AlGaTe3 (space group #161) was studied in DFT-PBEsol, where its average volume per atom equals 26.9 Å³/atom.
Within HISS, CuGaSr (space group #129) is found to have an average volume per atom of 24.2 Å³/atom.
C3NbTaTi (space group #99) was studied in r²SCAN+rVV10, where its average volume per atom equals 10.9 Å³/atom.
Within DFT-r2SCAN, Ag2In5Al (space group I4/mmm) is found to have an average volume per atom of 22.2 Å³/atom.
Within EAM (force field), MoPt2Ta5 (space group #115) is found to have an average volume per atom of 17.7 Å³/atom.
Within DFT-r2SCAN, CaAs2 (space group P21/m) is found to have an average volume per atom of 23.1 Å³/atom.
weberite-type La3O7Ta (+0.5% [100] uniaxial strain) was studied in r²SCAN+D3(BJ)+SOC, where its average volume per atom equals 14.9 Å³/atom.
Within DFT-r2SCAN, Cu3La2Zn (space group #25) is found to have an average volume per atom of 21.2 Å³/atom.